Simulation summary

When AlPd2Ga [Cmcm] is calculated with LDA (remark: doubtful: it includes the strain energy of another functional's geometry), the ΔEf is -0.74 eV/atom.
When CsSbTe2 [R3m] is calculated with PBEsol, the ΔEf is -0.51 eV/atom.
We ran LAK on Ti2MoRu [Fm-3m] and found that its ΔEf is -0.39 eV/atom.
We ran HSE06 on Sc2GaP [Cmcm] and found that its ΔEf is -1.18 eV/atom.
We ran HSE06 on TiSi3C4 [Cm] and found that its ΔEf is -0.20 eV/atom.
When Hf2RuAu [Fm-3m] is calculated with r2SCAN, the ΔEf is -0.50 eV/atom.
We ran PBEsol on YZr5Al4 [P4/mmm] and found that its ΔEf is -0.33 eV/atom.
When ZrSe [P63mc] is calculated with HSE06 (remark: doubtful: it includes the strain energy of another functional's geometry), the ΔEf is -0.95 eV/atom.
When BaSrSe2O8 [P-3m1] is calculated with MACE-MPA-0 (machine-learned potential), the ΔEf is -1.81 eV/atom.
When W2TaAl3 [Cmmm] is calculated with HSE06, the ΔEf is -0.08 eV/atom.
We ran LDA on HfMoTiN3 [P-3m1] (remark: doubtful: it includes the strain energy of another functional's geometry) and found that its ΔEf is -1.61 eV/atom.
When Zr2CuAl [Pmmm] is calculated with PBEsol, the ΔEf is -0.27 eV/atom.